Simulation summary

Br2ClLa (Cmcm) by LDA => atomic volume 28 Å3/atom
LaCoSi3 (I4mm) by PBEsol => phonon-limited basal-plane resistivity at room temperature 24.42 μΩ·cm, c-axis resistivity due to electron-phonon scattering at room temperature 33.15 μΩ·cm, electron-phonon coupling strength λ 0.360, electron mean free path (EMFP) at room temperature 7.141 nm
MoS4Sn (Cm), at the lattice parameters of SnMoSe4 by r2SCAN+rVV10 => calculated band-gap energy 0.0 eV
Al4Se3S3 (Cm), +0.5% uniaxial strain along [001] by HSE06+D3(BJ) => calculated band-gap energy 2.2 eV
AlIn2PSb2 (Cm), 1 GPa by r2SCAN => atomic volume 29 Å3/atom
Zr4GaGeC2 (P-6m2) by HSE06 => calculated band-gap energy 0.0 eV
Br5Fr2MoO (I4mm), at the lattice parameters of Fr2MoOCl5 by r2SCAN => maximum local spin moment 0.471 Bohr magnetons
BeCu2GeSe4 (I-42m) by PET-OMAD-S (machine-learned potential) (remark: without LO-TO splitting) => highest Γ-point phonon frequency 501 cm^-1
AgPdSc (Cmcm), shear strain of +4.5% between the [010] and [100] directions by PBEsol => minimum optical phonon frequency ω_min at the Γ point (imaginary modes negative) 59.22 cm^-1
MoNa2O2S2 (C2/c) by HSE06 => mean bond length between the Na site and its 3 nearest neighbours 2.547 Å
MoNb6Sn (Pm-3) by r2SCAN => lattice parameter a 5.252 Å, D_calc 8.851 g/cm^3, average nearest-neighbor distance 2.629 Å
AgLa2Rh2 (P2/m), under biaxial strain of -1.2% in the (001) plane by r2SCAN => calculated band-gap energy 0.0 eV
Hf4PtRh (P4/mmm) by LAK => formation energy from the elements -0.7 eV atom⁻¹
BaCu3 (R-3m) by r2SCAN+SOC (remark: doubtful) => average band velocity magnitude at EF 4.728 10⁵ m/s
Cd2HgSSe2 (P3m1) by PBEsol => minimum optical phonon frequency ω_min at the Γ point (imaginary modes negative) 24.41 cm^-1
inverse perovskite InNSc3 by PBEsol (remark: without LO-TO splitting) => highest Γ-point phonon frequency 489 cm^-1